Simulation summary

* BiGa3Se2Te4 [R3m], on the lattice of BiSb3Se2Te4: rev-vdW-DF2 DOS within ~0.2 eV of EF 0.351 states/eV per atom